First-principles data

bct C (I4/mmm), neutral C vacancy, 32-atom cell
functional: DFT-PBE
remark: doubtful
net spin moment of the cell: 2 μB

S5 Se1 Sn3 (P3m1), substitutional As impurity at the S site (site 1 of 5), 1-in-20 replacement
functional: DFT (LDA)
remark: doubtful
net spin moment of the cell: 0.099 μB
largest spin moment on one atom: 0.036 μB

Cs2CdPbF6 (Fm-3m), neutral Cs vacancy, 40-atom cell
functional: DFT-PBEsol
remark: doubtful
net spin moment of the cell: 0.209 μB
largest spin moment on one atom: 0.012 μB

ordered Zr0.25Ti0.75O2 (P1), neutral Li at an interstitial site, periodic cell with 24 atoms
functional: PBEsol+U
net spin moment of the cell: 1 μB
largest spin moment on one atom: 0.309 μB

zinc-blende GaP, neutral vacancy on the Ga sublattice, periodic cell with 32 atoms
functional: DFT (LDA)
remark: doubtful: the moment doesn't fit the electron count, so bands are partly filled on this k-mesh
net spin moment of the cell: 1.889 μB
largest spin moment on one atom: 0.125 μB

Cr1 Mg1 O4 (Cmcm), substitutional Nb impurity at the Cr site, 25% Nb doping
functional: DFT-PBEsol
net spin moment of the cell: 1 μB
largest spin moment on one atom: 0.180 μB

Al2 O3 (R3m), substitutional N impurity at the O site (site 2 of 3), doped with 16.7% nitrogen and biaxially strained by -2% in the (0001) plane
functional: DFT-PBE
net spin moment of the cell: 1 μB
largest spin moment on one atom: 0.633 μB

Ge1 N4 Si2 (Pm), neutral vacancy on the Ge sublattice (site 1 of 2), periodic cell with 42 atoms
functional: DFT-PBEsol
remark: doubtful: the moment doesn't fit the electron count, so bands are partly filled on this k-mesh
net spin moment of the cell: 3.778 μB
largest spin moment on one atom: 0.686 μB

As1 O5 Ta1 (P4/nmm), neutral vacancy on the O sublattice (next to 2 Ta), periodic cell with 28 atoms
functional: DFT-PBEsol
net spin moment of the cell: 1.998 μB
largest spin moment on one atom: 0.612 μB

ordered AlP0.5As0.5 (R3m), neutral vacancy on the Al sublattice (next to 1 As and 3 P), periodic cell with 28 atoms
functional: DFT-PBE
remark: doubtful: the moment doesn't fit the electron count, so bands are partly filled on this k-mesh
net spin moment of the cell: 2.788 μB
largest spin moment on one atom: 0.234 μB

Hf1 O8 Si2 Zr1 (I-4m2), neutral H at an interstitial site, periodic cell with 36 atoms
functional: DFT-PBE
remark: doubtful: the moment doesn't fit the electron count, so bands are partly filled on this k-mesh
net spin moment of the cell: 0.805 μB
largest spin moment on one atom: 0.433 μB

InGa2AlO6 (R3), Pb substituting for In, 1 in 4
functional: DFT-PBE
net spin moment of the cell: 0.924 μB
largest spin moment on one atom: 0.219 μB

As2 Ga3 Sb1 (P3m1), neutral vacancy on the Sb sublattice (site 1 of 2), periodic cell with 48 atoms
functional: vdW-DF
remark: doubtful
net spin moment of the cell: 0.363 μB
largest spin moment on one atom: 0.069 μB

Fe1 Na4 O4 (P-1), substitutional Mg impurity at the Na site (site 3 of 4), 6.25% Mg doping
functional: mBJ
net spin moment of the cell: 17 μB
largest spin moment on one atom: 3.992 μB

S2 Se2 Sn1 Ti1 (P3m1), neutral vacancy on the Se sublattice (next to 3 Ti), periodic cell with 24 atoms
functional: DFT (LDA)
net spin moment of the cell: 1.988 μB
largest spin moment on one atom: 0.667 μB

Al2 Ga1 N3 (P63mc), substitutional Si impurity at the Ga site, 25% Si doping
functional: DFT-PBEsol
remark: doubtful
net spin moment of the cell: 0.213 μB
largest spin moment on one atom: 0.043 μB